DFT results

r2SCAN+rVV10 predicts that the TiN/o-Hf0.5Zr0.5O2/TiN stack in short circuit ((001)-oriented Pca2_1 film, N-terminated (111) electrodes) (8 cation planes thick, ordered alloy, rock-salt TiN strained to fit the film, abrupt single-domain model, polarization counted from cubic fluorite, with 1/2 O added and 1/2 H added for each outermost cation at its top interface, polarized away from the top interface, at the interface that the polarization points away from) (remark: not checked against measurements; an electrode reconstructed; the film reconstructed here) has an area-normalised count of contacts from film hydrogen to electrode titanium of 1.3 per nm², a minimum distance between H in the film and Ti in the electrode of 2.21 Å, a mean contact distance d(H_film–Ti_electrode) of 2.21 Å, an area-normalised count of contacts from film hafnium to electrode titanium of 7.6 per nm², a minimum distance between Hf in the film and Ti in the electrode of 3.13 Å and a mean contact distance d(Hf_film–Ti_electrode) of 3.29 Å.
r2SCAN+rVV10 predicts that the TiN/o-ZrO2/TiN stack in short circuit ((001)-oriented Pca2_1 film, Ti-terminated (111) electrodes) (8 cation planes thick, rock-salt TiN strained to fit the film, abrupt single-domain model, polarization counted from cubic fluorite, with 1/2 O added and 1/2 H added for each outermost cation at its top interface, polarized away from the top interface, at the interface that the polarization points away from) (remark: not checked against measurements) has an area-normalised count of contacts from film hydrogen to electrode titanium of 6.3 per nm², a minimum distance between H in the film and Ti in the electrode of 1.84 Å, a mean contact distance d(H_film–Ti_electrode) of 1.93 Å, an area-normalised count of contacts from film oxygen to electrode titanium of 30.0 per nm², a minimum distance between O in the film and Ti in the electrode of 1.92 Å and a mean contact distance d(O_film–Ti_electrode) of 2.16 Å.